germanium monotelluride (GeTe) (P3m1), 2D sheet, 3 layers by rVV10 (remark: doubtful) → electron affinity 4.8 eV [measured: GeTe (R3m): electron affinity = 4.2 eV (2e+20 carriers per cm³, from Al-Al2O3-GeTe junction, tunnelling)]
BPSe4 (I-4), neutral Se antisite on the B site (Se_B), 30-atom cell by DD-RSH-CAM → calculated gap between filled and empty levels 0.841 eV